{"compound": "CoSi2", "system": "open step along [11-2] on the (111) surface, fluorite structure, unreconstructed, terrace ending in a whole Si-Co-Si layer, one layer high, from the vicinal (597) surface with terraces 13.2 Å wide, second lowest-energy edge termination in PBEsol at midway chemical potentials, whose least coordinated atom is Si with 5 neighbours, stoichiometric, mean over the Si atoms with 6 neighbours within 2.76 Å", "method": "DFT-PBEsol", "displacement Δz from the ideal bulk site along the outward normal of the vicinal surface [Å]": -0.14, "mean bond strain with respect to the bulk crystal [%]": -2.1}
{"compound": "nickel (Ni)", "space_group": "Fm3̄m, no. 225", "system": "A-type step on the (111) surface, unreconstructed, one layer high, from the vicinal (335) surface with terraces 7.8 Å wide, for the Ni atom with 10 neighbours within 2.94 Å", "method": "DFT-PBEsol", "displacement Δz from the ideal bulk site along the outward normal of the vicinal surface [Å]": 0.06, "mean bond strain with respect to the bulk crystal [%]": 0.1, "centre of gravity of the occupied d states referenced to the Fermi energy [eV]": -1.86, "site-resolved magnetic moment [Bohr magnetons]": 0.66}